First-principles data

Ga3InSe4 [P3m1] was studied in LDA (remark: without LO-TO splitting), where its highest phonon wavenumber at q = 0 (without LO–TO splitting) equals 311 cm^-1.

AlYSc4N6 [C2/m] was studied in PBE (remark: without LO-TO splitting), where its highest phonon wavenumber at q = 0 (without LO–TO splitting) equals 673 cm^-1.

Ga3PBi2 [Imm2] was studied in PBE (remark: without LO-TO splitting), where its highest phonon wavenumber at q = 0 (without LO–TO splitting) equals 315 cm^-1.

MnZnOS [P3m1] (-2.25% uniaxial strain along [0001], other dimensions held) was studied in PBE (remark: without LO-TO splitting), where its highest phonon wavenumber at q = 0 (without LO–TO splitting) equals 442 cm^-1.

Within PBE, a sheet of VSSe (+1% biaxial strain in its plane) (remark: without LO-TO splitting) is found to have a highest phonon wavenumber at q = 0 (without LO–TO splitting) of 397 cm^-1.

SnCaO3 [Pm-3m] (fixed CaTiO3 cell) was studied in r²SCAN (remark: without LO-TO splitting), where its highest phonon wavenumber at q = 0 (without LO–TO splitting) equals 961 cm^-1.

A two-dimensional crystal of ScAsSe2Te (fixed ScSbSe2Te cell) was studied in SevenNet-0 (machine-learned potential) (remark: without LO-TO splitting), where its highest phonon wavenumber at q = 0 (without LO–TO splitting) equals 225 cm^-1.

HfGeO4 [Cmmm] (-2.4% isotropic strain within the (010) plane) was studied in PBEsol (remark: without LO-TO splitting), where its highest phonon wavenumber at q = 0 (without LO–TO splitting) equals 863 cm^-1.